DFT results

Q: What does r2SCAN give for Bi$_{2}$CdSe$_{3}$Br$_{2}$ in C2/m, monoclinic?
A: The formation energy from the elements is -0.6 eV per atom.

Task: estimate the r2SCAN+rVV10 result for BiNb$_{6}$S$_{8}$ (bismuth niobium sulfide) in P$\bar{3}$, trigonal.
Answer: formation energy from the elements -1.2 eV per atom

Q: What does vdW-DF3-opt2 give for AgTaS$_{3}$ (silver tantalum sulfide) in Cmcm, orthorhombic?
A: The formation energy from the elements is -0.8 eV per atom.

Task: estimate the r2SCAN+rVV10 result for Li$_{4}$Sr$_{3}$Ge$_{2}$As$_{2}$ in Immm, orthorhombic.
Answer: formation energy from the elements -0.9 eV per atom

Task: estimate the HSE06 result for YCd$_{2}$GaS$_{4}$ (yttrium cadmium gallium sulfide) in P$\bar{3}$m1, trigonal.
Answer: formation energy from the elements -1.1 eV per atom

Q: What does r2SCAN give for HgGe$_{6}$Si$_{12}$N$_{24}$ in P$\bar{6}$, hexagonal?
A: The formation energy from the elements is -0.8 eV per atom.

Q: What does r2SCAN+rVV10 give for SnSbTe$_{4}$ in P$\bar{3}$m1, trigonal?
A: The formation energy from the elements is -0.1 eV per atom.

Task: estimate the r2SCAN result for RhSn4 in P3121.
Answer: formation energy from the elements -0.2 eV per atom

Task: estimate the r2SCAN result for Pt$_{3}$TlAs (platinum thallium arsenide) in P4mm, tetragonal.
Answer: formation energy from the elements -0.3 eV per atom

Task: estimate the r2SCAN result for YPdGa2 in Cmcm.
Answer: formation energy from the elements -0.9 eV per atom

Q: What does r2SCAN+rVV10 give for Cs$_{2}$SrCdBr$_{6}$ (cesium strontium cadmium bromide) in P2$_{1}$/c, monoclinic?
A: The formation energy from the elements is -1.9 eV per atom.

Q: What does r2SCAN+rVV10 give for KSbBr$_{4}$ in P2/c, monoclinic?
A: The formation energy from the elements is -1.1 eV per atom.

Q: What does r2SCAN+rVV10 give for Li2HgO2 in I4/mmm?
A: The formation energy from the elements is -1.5 eV per atom.

Experimentally, PbS2C2N2 (C2/c) has a formation enthalpy of 115.06 kJ/mol.
Task: estimate the r2SCAN+rVV10 result for PbS₂C₂N₂ in C2/c, #15.
Answer: formation energy from the elements 0.0 eV per atom

Experiment gives K2PtBr6 (Fm-3m) a formation enthalpy of -1021.3 kJ/mol (298 K).
Q: What does rev-vdW-DF2 give for cubic K2PtBr6 in Fm-3m?
A: The formation energy from the elements is -1.0 eV per atom.

Q: What does r2SCAN give for La$_{3}$ZnBr$_{3}$ (lanthanum zinc bromide) in Pm$\bar{3}$m, cubic?
A: The formation energy from the elements is -1.5 eV per atom.